According to GFN1-xTB (tight binding), a neutral Sn-on-Ge antisite (next to 1 Ge, 1 Si and 2 Sn) in SnGe5Si8 [Cm] (28-atom cell) has a theoretical E_LUMO − E_HOMO of 0.000 eV.